H-terminated Si(100)-(2×1), one H per dimer atom, after substituting I for 5.1 H per nm² (1.18 nm² cell) was studied in r²SCAN+rVV10, where its Bader charge state (average net charge) of newly added I attached to 1 Si equals -0.53 e and its mean I-Si bond length for added I bonded to 1 Si equals 2.458 angstrom.

fluorinated wurtzite-phase ZnO(10-10) in a rearranged configuration carrying F, with O atoms replaced at an areal density of 1.5 nm⁻², each by 2 F (1.34 nm² cell) was studied in r²SCAN+rVV10 (remark: a rebuilt layer, which a real surface needn't reach), where its ⟨Q_Bader⟩ for added F bound to 3 Zn, the highest of which is more than 0.6 Å above it equals -0.79 e and its ⟨d(F–Zn)⟩ for added F with 3-fold Zn coordination and at least one bonded Zn more than 0.6 Å above it equals 2.073 angstrom.

AlN(10-10), with one F on each top Al and one H on each top N, after replacing 1.1 N per nm² by 3 F each (0.93 nm² cell) was studied in r²SCAN+rVV10 (remark: a rebuilt layer, which a real surface needn't reach), where its Bader charge state (average net charge) of newly added F attached to 1 Al equals -0.87 e and its mean F-Al bond length for added F bonded to 1 Al equals 1.653 angstrom.

hydroxylated anatase TiO2 (001) (4.7 terminal OH nm⁻²) loaded with 6.2 HCl nm⁻² (1.28 nm² cell) was studied in r²SCAN+rVV10, where its Bader charge state (average net charge) of newly added Cl attached to 1 Ti equals -0.67 e and its mean Cl-Ti bond length for added Cl bonded to 1 Ti equals 2.493 angstrom.

originally adsorbate-free amorphous HfO2 following an uptake of 15.1 HCl per nm² (1.20 nm² cell) was studied in r²SCAN+rVV10 (remark: a rebuilt layer, which a real surface needn't reach; one patch of a glass that a learned potential made), where its Bader charge state (average net charge) of newly added Cl attached to 1 Hf equals -0.65 e and its mean Cl-Hf bond length for added Cl bonded to 1 Hf equals 2.425 angstrom.

Within r²SCAN+rVV10, restructured a-SiO2 terminated by free OH after adsorption of 2.8 HF molecules per nm² (1.45 nm² cell) (remark: a rebuilt layer, which a real surface needn't reach; one patch of a glass that a learned potential made) is found to have a Bader charge state (average net charge) of newly added F attached to 1 Si of -0.86 e and a mean F-Si bond length for added F bonded to 1 Si of 1.577 angstrom.

hydroxyl-terminated bixbyite In2O3(111) (3.4 bridging OH nm⁻²) with an additional 1.1 HF nm⁻² adsorbed (1.78 nm² cell) was studied in r²SCAN+rVV10 (remark: a rebuilt layer, which a real surface needn't reach), where its Bader charge state (average net charge) of newly added F attached to 1 In equals -0.79 e and its mean F-In bond length for added F bonded to 1 In equals 2.060 angstrom.

a rearranged form of fluorinated β-Ga2O3(010), with terminal F and bridging F, after replacing 0.7 O per nm² by 2 F each (1.37 nm² cell) was studied in r²SCAN+rVV10, where its Bader charge state (average net charge) of newly added F attached to 2 Ga equals -0.75 e and its mean F-Ga bond length for added F bonded to 2 Ga equals 1.941 angstrom.

HCl-adsorbed GaN(10-10) (surface density 6.1 HCl nm⁻², no preadsorbed species) (0.99 nm² cell) was studied in r²SCAN+rVV10, where its Bader charge state (average net charge) of newly added Cl attached to 1 Ga equals -0.61 e and its mean Cl-Ga bond length for added Cl bonded to 1 Ga equals 2.154 angstrom.

Within r²SCAN+rVV10, HBr-adsorbed MgO(100) (surface density 2.8 HBr nm⁻², no preadsorbed species) (1.41 nm² cell) (remark: a rebuilt layer, which a real surface needn't reach) is found to have a Bader charge state (average net charge) of newly added H attached to 1 O of 0.58 e and a mean H-O bond length for added H bonded to 1 O of 0.981 angstrom.

β-Si3N4(0001) bearing 6.0 NH2 and 6.0 NH per nm², following the adsorption of 4.0 HF per nm² (1.50 nm² cell) was studied in r²SCAN+rVV10, where its Bader charge state (average net charge) of newly added H attached to 1 N equals 0.47 e and its mean H-N bond length for added H bonded to 1 N equals 1.048 angstrom.

Within r²SCAN+rVV10, initially bare Mo(100), after adsorbing 10.1 S per nm² (0.79 nm² cell) (remark: r2SCAN+rVV10's magnetism here may be an artefact) is found to have a Bader charge state (average net charge) of newly added S attached to 5 Mo of -0.89 e and a mean S-Mo bond length for added S bonded to 5 Mo of 2.516 angstrom.

copper (111) surface, bare before adsorption, with 6.1 × 10¹⁴ Br atoms/cm² adsorbed (0.66 nm² cell) was studied in r²SCAN+rVV10, where its mean Bader charge (added Br bonded to 3 Cu, in an hcp hollow) equals -0.42 e and its mean Br-Cu bond length (added Br bonded to 3 Cu, in an hcp hollow) equals 2.490 Å.

a rearranged form of bare C54-TiSi2(001), after adsorbing 23.0 H per nm² (1.57 nm² cell) was studied in r²SCAN+rVV10 (remark: a rebuilt layer, which a real surface needn't reach), where its mean Bader charge (added H bonded to 1 Si and 1 Ti) equals -0.67 e, its mean H-Si bond length (added H bonded to 1 Si and 1 Ti) equals 1.607 Å and its mean H-Ti bond length (added H bonded to 1 Si and 1 Ti) equals 1.920 Å.

Within r²SCAN+rVV10, ruthenium (0001) surface, bare before adsorption, with 23.8 × 10¹⁴ F atoms/cm² adsorbed (0.76 nm² cell) (remark: a rebuilt layer, which a real surface needn't reach) is found to have a Bader charge state (average net charge) of newly added F attached to 2 Ru of -0.60 e and a mean F-Ru bond length for added F bonded to 2 Ru of 2.058 angstrom.

Within r²SCAN+rVV10, silver (100) surface, bare before adsorption, with 9.0 × 10¹⁴ Br atoms/cm² adsorbed (1.33 nm² cell) (remark: a rebuilt layer, which a real surface needn't reach) is found to have a ⟨Q_Bader⟩ for added Br bound to 4 Ag, the highest of which is more than 0.6 Å above it of -0.45 e and a ⟨d(Br–Ag)⟩ for added Br with 4-fold Ag coordination and at least one bonded Ag more than 0.6 Å above it of 2.827 angstrom.